Bi1 Ca1 O6 Sr1 Ta1 (10-14) surface (space group R3)
functional: r²SCAN
remark: may be polar
surface energy: 1.04 J/m2

Al1 In1 Mg1 S4 (110) surface (space group P4_122)
functional: r2SCAN+rVV10
surface energy: 0.71 J/m2

Heusler Co2FeGe (space group Fm-3m), (331) surface
functional: r²SCAN
surface energy: 2.23 J/m2

YNi3Cu2 (space group P6/mmm), (30-31) surface, no spin
functional: r²SCAN
surface energy: 1.93 J/m2

Ac3O4 (space group P-3m1), (01-12) surface
functional: r²SCAN
surface energy: 0.68 J/m2

Ba1 Ge3 (0001) surface (space group P6_3/mmc)
functional: r2SCAN+rVV10
surface energy: 0.51 J/m2

Al1 Fe1 Ru1 Ta1 (111) surface (space group F-43m), treated as non-magnetic
functional: r²SCAN
remark: may be polar
surface energy: 3.59 J/m2

Ba1 Bi1 Sn2 (01-15) surface (space group R-3m)
functional: r2SCAN+rVV10
surface energy: 0.55 J/m2

Al1 Fe1 Ru2 Sc2 (001) surface (space group Cmcm)
functional: r²SCAN
surface energy: 2.05 J/m2

Se2 Sn1 Sr1 (100) surface (space group P2_1/c)
functional: r2SCAN+rVV10
surface energy: 0.44 J/m2

Li4 Mo4 N16 Re3 Ta3 (211) surface (space group Amm2)
functional: GGA-PBEsol
remark: may be polar
surface energy: 2.21 J/m2

Ba3 K1 Sb1 Te2 (010) surface (space group Cc)
functional: r2SCAN+rVV10
surface energy: 0.55 J/m2

Sr10O4(AsO3)3(AsO4) (space group P1), (1-10) surface
functional: r²SCAN
remark: may be polar
surface energy: 0.75 J/m2

IrGa (space group C2/m), (001) surface
functional: r²SCAN
surface energy: 1.52 J/m2

Cu2 Hf6 Li2 Os5 Sb6 (11-2) surface (space group C2)
functional: r²SCAN
remark: may be polar
surface energy: 1.54 J/m2

B5 N3 O3 (0001) surface (space group P-62m)
functional: r²SCAN
surface energy: 0.06 J/m2

perovskite LaLuO3 (210) surface
functional: r²SCAN
surface energy: 1.39 J/m2

As1 Bi1 O3 (031) surface (space group Pna2_1)
functional: r²SCAN
remark: may be polar
surface energy: 0.45 J/m2

Ge2 Nb9 S6 (10-10) surface (space group P-62m)
functional: GGA-PBEsol
surface energy: 1.05 J/m2

FeSbSe (space group P21/c), (010) surface, no spin
functional: r2SCAN+rVV10
surface energy: 1.24 J/m2

KTa3MoSi8N16 (space group P-6m2), (0001) surface
functional: r²SCAN
surface energy: 0.27 J/m2

Ca2Th3Ge3C (space group P63/mcm), (10-10) surface
functional: r²SCAN
surface energy: 1.08 J/m2

NaBa2OsO6 (space group Fm-3m), (210) surface
functional: r²SCAN
surface energy: 0.86 J/m2

Mo1 Ta1 W2 (021) surface (space group P1)
functional: r²SCAN
surface energy: 3.28 J/m2